Computed values

HSE06-D3(BJ)//r2SCAN+rVV10 predicts that the reaction Ge2H6(g) → Ge2H5* + H* (dissociative adsorption) at neighbouring atoms of two dimers in one row (bare Si and bare Si) on otherwise H-terminated Si(001)-(2×1) (2.36 nm² slab cell) (remark: r2SCAN+rVV10 missed its lab check on barriers; the saddle may be that of another motion) has an activation energy from the adsorbed state of 0.15 eV, a relative energy of the transition state (zero = separated reactants) of -0.51 eV, an activation energy for the back reaction of 2.41 eV and an overall energy barrier (largest rise from any state to a later one) of 0.15 eV.
rev-vdW-DF2//r2SCAN+rVV10 gives the reaction SiH2Cl2(g) → SiHCl2* + H* (dissociative adsorption) at the two atoms of one dimer (bare Ge and bare Ge) on clean Si(001) 2×1 (2.36 nm² slab cell) (remark: r2SCAN+rVV10 missed its lab check on barriers) an activation energy from the adsorbed state of 0.63 eV, a relative energy of the transition state (zero = separated reactants) of 0.20 eV, an activation energy for the back reaction of 1.64 eV and an overall energy barrier (largest rise from any state to a later one) of 0.63 eV.
HSE06-D3(BJ)//r2SCAN+rVV10 gives the reaction SiHCl3 → SiHCl2* + Cl* on buckled-dimer p(2×2) phase of the clean (100) face of germanium (lateral cell area: 1.28 nm²) (remark: r2SCAN+rVV10 missed its lab check on barriers; a lower path may exist) an activation barrier from the adsorbed state of 0.49 eV and a ΔE_TS (vs. separated reactants) of -0.20 eV.
rev-vdW-DF2//r2SCAN+rVV10 predicts that the etch step *Ga + *OH + HF(g) + HF(g) → *Ga-F + HF(g) + H2O(g) (HF turning OH into H2O, with a second HF as the proton's relay) on (OH + H)/GaN(10-10) (1 OH per top Ga site, 1 H per top N site) (periodic slab with a lateral area of 0.99 nm²) (remark: not checked against measurements; a higher saddle may lie on the way; the saddle covers only a later part of the step) has an activation barrier with respect to the path's initial configuration of 0.16 eV, a transition state energy E_TS referenced to the free reactants of -1.25 eV and an overall activation energy (maximum energy rise from any state to any later state, desorption included) of 1.19 eV.